Hf<sub>2</sub>Ta<sub>3</sub>Nb<sub>3</sub>C<sub>8</sub> (Cm) by PBE -> formation energy -0.74 eV atom⁻¹
Ga<sub>3</sub>BNP<sub>3</sub> (Amm2) by PBEsol -> formation energy -0.32 eV atom⁻¹
Ga<sub>3</sub>Al<sub>3</sub>N<sub>2</sub>P<sub>4</sub> (Cm) by LAK (remark: doubtful: it includes the strain energy of another functional's geometry) -> formation energy -0.53 eV atom⁻¹
Ni2GeSi (P21/m) by PBEsol -> formation energy -0.46 eV atom⁻¹